Simulation summary

Formula	Symmetry	Method	Mixing energy relative to SnSiO$_{4}$ and SnGeO$_{4}$ in the Pc structure [meV per atom]
Sn2SiGeO8	P1	PBEsol	2.586